Computed values

Mn2 O4 Sr1 in C2/c / DFT (PBE) (remark: without LO-TO splitting) / highest phonon wavenumber at q = 0 (without LO–TO splitting): 664 1/cm
Sb1 Te1 Th1 in P4/nmm, +2% isotropic strain within the (100) plane / DFT-LDA / strain energy per atom: 6.345 meV per atom / average in-plane stress (σxx + σyy)/2 (tensile > 0): 1.856 GPa